{"compound": "Sn2S3Se", "space_group": "Cm", "system": "at 3 GPa", "method": "LDA", "V/N [Å3/atom]": 20.9}